First-principles data

[HSE06] Mn2Fe3Co2 (space group Cm): magnetic moment per atom = 2.71 μB/atom
[PBEsol] RuMoNb6 (space group No. 69): atomic volume = 16.6 Å3/atom
[PBEsol] Rh4La3Ge4 (space group No. 71), (001) biaxial strain, ε = +3%: N(E) within ~0.4 eV of E_F = 0.656 states/eV per atom, strain-induced change in total energy = 18.13 meV atom⁻¹, mean biaxial stress (tension positive) = 4.623 GPa
[PBEsol] Bi2SnBa (space group No. 63), (100) biaxial strain, ε = +2%: atomic volume = 34.0 Å3/atom